Simulation summary

potassium vanadium trioxide (KVO3) (space group Pbcm) was studied in PBE+D3, where its high-frequency dielectric constant ε∞ equals 3.31.